DFT results

DFT-LDA predicts that polar orthorhombic (Pca21) HfO2 with Si on 6.25% of the cation sites (stress-free, one quasi-random Hf30Si2O64 cell, uniform polarization reversal with oxygen crossing the cation planes, through Pbcm) (remark: the same calculation in r2SCAN+rVV10 missed its lab check; real films switch at far lower fields) has an intrinsic coercive field from the path's steepest slope (forward) of 22.9 MV/cm and an intrinsic coercive field from the path's steepest slope (backward) of 23.0 MV/cm.
r²SCAN+rVV10 gives polar orthorhombic (Pca21) HfO2 with Al on 3.12% of the cation sites, Sc on 3.12% of the cation sites and compensating vacancies on 1.56% of the O sites (stress-free, one quasi-random Hf30AlScO63 cell, uniform polarization reversal through the tetragonal structure) (remark: this method missed its lab check; real films switch at far lower fields) an intrinsic coercive field from the path's steepest slope (forward) of 16.4 MV/cm and an intrinsic coercive field from the path's steepest slope (backward) of 12.9 MV/cm.
DFT (r2SCAN) predicts that In,Nb-codoped polar orthorhombic ZrO2 (Pca2₁) with 6.25% In and 6.25% Nb on the cation sites (stress-free, one quasi-random Zr28In2Nb2O64 cell, uniform polarization reversal with the polar and spacer layers swapping roles) (remark: the same calculation in r2SCAN+rVV10 missed its lab check; another path to the same state is lower; real films switch at far lower fields) has an intrinsic coercive field from the path's steepest slope (forward) of 10.5 MV/cm and an intrinsic coercive field from the path's steepest slope (backward) of 10.4 MV/cm.
DFT (PBEsol) predicts that polar orthorhombic (Pca21) ZrO2 with Y on 6.25% of the cation sites and Ta on 6.25% of the cation sites ((001) film at -2% biaxial strain, one quasi-random Zr28Y2Ta2O64 cell, uniform polarization reversal with oxygen crossing the cation planes, through Pbcm) (remark: the same calculation in r2SCAN+rVV10 missed its lab check; real films switch at far lower fields) has an intrinsic coercive field from the path's steepest slope (forward) of 15.3 MV/cm and an intrinsic coercive field from the path's steepest slope (backward) of 15.5 MV/cm.
r²SCAN+rVV10 predicts that polar orthorhombic (Pca21) Hf0.5Zr0.5O2 with Al on 12.5% of the cation sites, Ce on 6.25% of the cation sites and compensating vacancies on 3.12% of the O sites (stress-free, one quasi-random Hf13Zr13Al4Ce2O62 cell, uniform polarization reversal with oxygen crossing the cation planes, through Pbcm) (remark: this method missed its lab check; real films switch at far lower fields) has an intrinsic coercive field from the path's steepest slope (forward) of 17.2 MV/cm and an intrinsic coercive field from the path's steepest slope (backward) of 18.1 MV/cm.
DFT (PBEsol) gives w-AlN:Lu with Lu at 33.3% of cation sites ((0001) film at +2% biaxial strain, one quasi-random Al32Lu16N48 cell, uniform polarization reversal through the layered hexagonal structure) (remark: the same calculation in r2SCAN+rVV10 missed its lab check; real films switch at far lower fields) an intrinsic coercive field from the path's steepest slope (forward) of 17.3 MV/cm and an intrinsic coercive field from the path's steepest slope (backward) of 17.4 MV/cm.
DFT-LDA predicts that yttrium-doped ZrO2 in the polar Pca2_1 phase, Y on 6.25% of cation sites with compensating V_O on 1.56% of O sites ((001) film at -1% biaxial strain, one quasi-random Zr30Y2O63 cell, uniform polarization reversal with the polar and spacer layers swapping roles) (remark: the same calculation in r2SCAN+rVV10 missed its lab check; real films switch at far lower fields) has an intrinsic coercive field from the path's steepest slope (forward) of 8.4 MV/cm and an intrinsic coercive field from the path's steepest slope (backward) of 6.8 MV/cm.
DFT (r2SCAN) gives gallium-doped Hf0.5Zr0.5O2 in the polar Pca2_1 phase, Ga on 6.25% of cation sites with compensating V_O on 1.56% of O sites ((111) film at +1% biaxial strain, one quasi-random Hf15Zr15Ga2O63 cell, uniform polarization reversal with oxygen crossing the cation planes, through Pbcm) (remark: the same calculation in r2SCAN+rVV10 missed its lab check; real films switch at far lower fields) an intrinsic coercive field from the path's steepest slope (forward) of 16.5 MV/cm and an intrinsic coercive field from the path's steepest slope (backward) of 16.5 MV/cm.
r²SCAN+rVV10 predicts that magnesium-doped HfO2 in the polar Pca2_1 phase, Mg on 3.12% of cation sites with compensating V_O on 1.56% of O sites ((001) film at -1% biaxial strain, one quasi-random Hf31MgO63 cell, uniform polarization reversal with the polar and spacer layers swapping roles) (remark: this method missed its lab check; real films switch at far lower fields) has an intrinsic coercive field from the path's steepest slope (forward) of 16.6 MV/cm and an intrinsic coercive field from the path's steepest slope (backward) of 14.7 MV/cm.
DFT (PBEsol) gives magnesium-doped ZrO2 in the polar Pca2_1 phase, Mg on 3.12% of cation sites with compensating V_O on 1.56% of O sites ((001) film at 0% biaxial strain, one quasi-random Zr31MgO63 cell, uniform polarization reversal through the tetragonal structure) (remark: the same calculation in r2SCAN+rVV10 missed its lab check; real films switch at far lower fields) an intrinsic coercive field from the path's steepest slope (forward) of 8.6 MV/cm and an intrinsic coercive field from the path's steepest slope (backward) of 7.0 MV/cm.
DFT (r2SCAN) predicts that wurtzite GaN with Zn on 4.17% of the cation sites and Zr on 4.17% of the cation sites (stress-free, one quasi-random Ga44Zn2Zr2N48 cell, uniform polarization reversal through the layered hexagonal structure) (remark: the same calculation in r2SCAN+rVV10 missed its lab check; real films switch at far lower fields) has an intrinsic coercive field from the path's steepest slope (forward) of 34.6 MV/cm and an intrinsic coercive field from the path's steepest slope (backward) of 34.1 MV/cm.
DFT (PBEsol) predicts that lutetium-doped HfO2 in the polar Pca2_1 phase, Lu on 12.5% of cation sites with compensating V_O on 3.12% of O sites (stress-free, one quasi-random Hf28Lu4O62 cell, uniform polarization reversal with the polar and spacer layers swapping roles) (remark: the same calculation in r2SCAN+rVV10 missed its lab check; real films switch at far lower fields) has an intrinsic coercive field from the path's steepest slope (forward) of 8.9 MV/cm and an intrinsic coercive field from the path's steepest slope (backward) of 4.7 MV/cm.
DFT (PBEsol) predicts that w-Al0.75Sc0.25N:Y with Y at 4.17% of cation sites (stress-free, one quasi-random Al34Sc12Y2N48 cell, uniform polarization reversal through the layered hexagonal structure) (remark: the same calculation in r2SCAN+rVV10 missed its lab check; real films switch at far lower fields) has an intrinsic coercive field from the path's steepest slope (forward) of 13.6 MV/cm and an intrinsic coercive field from the path's steepest slope (backward) of 13.0 MV/cm.
r²SCAN+rVV10 gives polar orthorhombic (Pca21) HfO2 with Ca on 3.12% of the cation sites and compensating vacancies on 1.56% of the O sites ((111) film at +2% biaxial strain, one quasi-random Hf31CaO63 cell, uniform polarization reversal with oxygen crossing the cation planes, through Pbcm) (remark: this method missed its lab check; real films switch at far lower fields) an intrinsic coercive field from the path's steepest slope (forward) of 19.6 MV/cm and an intrinsic coercive field from the path's steepest slope (backward) of 18.0 MV/cm.
DFT-LDA gives w-AlN:Gd with Gd at 16.7% of cation sites ((0001) film at +3% biaxial strain, one quasi-random Al40Gd8N48 cell, uniform polarization reversal through the layered hexagonal structure) (remark: the same calculation in r2SCAN+rVV10 missed its lab check; real films switch at far lower fields) an intrinsic coercive field from the path's steepest slope (forward) of 21.2 MV/cm and an intrinsic coercive field from the path's steepest slope (backward) of 21.1 MV/cm.
r²SCAN+rVV10 predicts that polar orthorhombic (Pca2_1) ZrO2, Gd on 6.25% of cation sites, Si on 3.12% of cation sites, compensating O vacancies on 1.56% of O sites (stress-free, one quasi-random Zr29Gd2SiO63 cell, uniform polarization reversal with oxygen crossing the cation planes, through Pbcm) (remark: this method missed its lab check; real films switch at far lower fields) has an intrinsic coercive field from the path's steepest slope (forward) of 15.6 MV/cm and an intrinsic coercive field from the path's steepest slope (backward) of 17.4 MV/cm.
DFT (PBEsol) predicts that wurtzite Al0.75Sc0.25N with Y on 12.5% of the cation sites (stress-free, one quasi-random Al30Sc12Y6N48 cell, uniform polarization reversal through the layered hexagonal structure) (remark: the same calculation in r2SCAN+rVV10 missed its lab check; real films switch at far lower fields) has an intrinsic coercive field from the path's steepest slope (forward) of 11.2 MV/cm and an intrinsic coercive field from the path's steepest slope (backward) of 11.3 MV/cm.
r²SCAN+rVV10 gives Y,Nb-codoped polar orthorhombic HfO2 (Pca2₁) with 3.12% Y and 3.12% Nb on the cation sites (stress-free, one quasi-random Hf30YNbO64 cell, uniform polarization reversal with the polar and spacer layers swapping roles) (remark: this method missed its lab check; another path to the same state is lower; real films switch at far lower fields) an intrinsic coercive field from the path's steepest slope (forward) of 15.9 MV/cm and an intrinsic coercive field from the path's steepest slope (backward) of 16.3 MV/cm.
DFT-LDA predicts that Ga,Ta-codoped polar orthorhombic Hf0.5Zr0.5O2 (Pca2₁) with 6.25% Ga and 6.25% Ta on the cation sites (stress-free, one quasi-random Hf14Zr14Ga2Ta2O64 cell, uniform polarization reversal with oxygen crossing the cation planes, through Pbcm) (remark: the same calculation in r2SCAN+rVV10 missed its lab check; real films switch at far lower fields) has an intrinsic coercive field from the path's steepest slope (forward) of 14.8 MV/cm and an intrinsic coercive field from the path's steepest slope (backward) of 13.8 MV/cm.
DFT (PBEsol) predicts that polar orthorhombic (Pca21) HfO2 with Si on 6.25% of the cation sites ((111) film at -2% biaxial strain, one quasi-random Hf30Si2O64 cell, uniform polarization reversal through the tetragonal structure) (remark: the same calculation in r2SCAN+rVV10 missed its lab check; the tetragonal structure is distorted; real films switch at far lower fields) has an intrinsic coercive field from the path's steepest slope (forward) of 12.4 MV/cm and an intrinsic coercive field from the path's steepest slope (backward) of 12.9 MV/cm.
DFT-LDA predicts that cerium-doped HfO2 in the polar Pca2_1 phase, Ce on 6.25% of cation sites ((001) film at -2% biaxial strain, one quasi-random Hf30Ce2O64 cell, uniform polarization reversal with oxygen crossing the cation planes, through Pbcm) (remark: the same calculation in r2SCAN+rVV10 missed its lab check; real films switch at far lower fields) has an intrinsic coercive field from the path's steepest slope (forward) of 21.5 MV/cm and an intrinsic coercive field from the path's steepest slope (backward) of 21.4 MV/cm.
DFT-LDA predicts that B4 Al0.75Sc0.25N with 4.17% cation deficiency and 4.17% nitrogen deficiency in the form of charge-compensating vacancies (stress-free, one quasi-random Al34Sc12N46 cell, uniform polarization reversal through the layered hexagonal structure) (remark: the same calculation in r2SCAN+rVV10 missed its lab check; real films switch at far lower fields) has an intrinsic coercive field from the path's steepest slope (forward) of 8.8 MV/cm and an intrinsic coercive field from the path's steepest slope (backward) of 10.8 MV/cm.
DFT (r2SCAN) predicts that polar orthorhombic (Pca21) Hf0.5Zr0.5O2 with Ti on 3.12% of the cation sites (stress-free, one quasi-random Zr16Hf15TiO64 cell, uniform polarization reversal through the tetragonal structure) (remark: the same calculation in r2SCAN+rVV10 missed its lab check; real films switch at far lower fields) has an intrinsic coercive field from the path's steepest slope (forward) of 13.3 MV/cm and an intrinsic coercive field from the path's steepest slope (backward) of 12.7 MV/cm.
r²SCAN+rVV10 predicts that chromium-doped ZrO2 in the polar Pca2_1 phase, Cr on 6.25% of cation sites with compensating V_O on 1.56% of O sites (stress-free, one quasi-random Zr30Cr2O63 cell, uniform polarization reversal with oxygen crossing the cation planes, through Pbcm) (remark: this method missed its lab check; real films switch at far lower fields) has an intrinsic coercive field from the path's steepest slope (forward) of 17.5 MV/cm and an intrinsic coercive field from the path's steepest slope (backward) of 16.7 MV/cm.